DFT results

DFT-r2SCAN run on amorphous Ga-Zn oxide (Ga:Zn = 1:2), Zn atom (bonded to 4 O; 3.30 Å from the defect) at an O vacancy holding two H (charge +2; as one H on metal and a hydroxyl; the missing O was bonded to 1 Ga and 3 Zn; nearest metals Zn at 1.7 Å, Zn at 2.0 Å, Zn at 2.9 Å, Ga at 3.0 Å and Zn at 3.1 Å) (remark: not checked against measurements; a learned potential made the glass; includes a lasting rearrangement of the glass; without the cell's charged background, about 0.2 eV higher per unit of positive charge; with the core hole its sign may differ) finished: Zn 1s BE shift (initial state only) vs. mean Zn BE of the defect-free film = -0.15 eV, initial-state chemical shift of the Zn 1s XPS binding energy from the same atom's defect-free value = 0.02 eV
DFT-r2SCAN run on amorphous In-Zn-O with In:Zn = 1:5, Zn atom (bonded to 4 O; 3.95 Å from the defect) at an O vacancy (charge 0; the missing O was bonded to 1 In and 3 Zn; nearest metals Zn at 1.3 Å, Zn at 1.5 Å, Zn at 2.1 Å, In at 2.6 Å and In at 3.4 Å) (remark: not checked against measurements; a learned potential made the glass; includes a lasting rearrangement of the glass; with the core hole its sign may differ) finished: Zn 1s BE shift (initial state only) vs. mean Zn BE of the defect-free film = 0.12 eV, initial-state chemical shift of the Zn 1s XPS binding energy from the same atom's defect-free value = 0.23 eV